Calculated properties

We ran harmonic transition-state theory on RPBE//rev-vdW-DF2 on the reaction dmap* → CH3N(CH3)CH2C(CH3)O* + H* on Ni/Si-terminated NiSi(111) (dmap: 1-dimethylamino-2-propoxide) and found that its log10 k_fwd (s⁻¹) at 200 °C is -3.0, its log10 k_fwd (s⁻¹) at 300 °C is -0.3, its log10 k_fwd (s⁻¹) at 400 °C is 1.7 and its base-10 logarithm of the per-site reverse rate constant in s⁻¹ at 300 °C and unit coverages is -1.2. When the splitting of SiBr2N(CH3)2* into N(CH3)2* and SiBr2* on the silicon-terminated (021) face of ZrSi2 (c the shortest axis, b the longest) is calculated with harmonic transition-state theory on rev-vdW-DF2 (remark: this method missed its lab check on barriers), the log10 k_fwd (s⁻¹) at 200 °C is 7.5, the log10 k_fwd (s⁻¹) at 300 °C is 8.3, the log10 k_fwd (s⁻¹) at 400 °C is 8.9 and the base-10 logarithm of the per-site reverse rate constant in s⁻¹ at 300 °C and unit coverages is 3.6. When decomposition of adsorbed CCHCHCC to adsorbed CCHCHC and adsorbed atomic carbon on the Ru(0001) surface is calculated with harmonic transition-state theory on rev-vdW-DF2 (remark: this method missed its lab check on barriers), the log10 k_fwd (s⁻¹) at 200 °C is 1.7, the log10 k_fwd (s⁻¹) at 300 °C is 3.6, the log10 k_fwd (s⁻¹) at 400 °C is 5.0 and the base-10 logarithm of the per-site reverse rate constant in s⁻¹ at 300 °C and unit coverages is -1.8. We ran harmonic transition-state theory on optB88-vdW//rev-vdW-DF2 on the reaction SiCl2CH3* → SiClCH3* + Cl* on Si-terminated C54-TiSi2(111) (remark: the same calculation in rev-vdW-DF2 missed its lab check on barriers) and found that its log10 k_fwd (s⁻¹) at 200 °C is 11.0, its log10 k_fwd (s⁻¹) at 300 °C is 11.3, its log10 k_fwd (s⁻¹) at 400 °C is 11.5 and its base-10 logarithm of the per-site reverse rate constant in s⁻¹ at 300 °C and unit coverages is 12.1.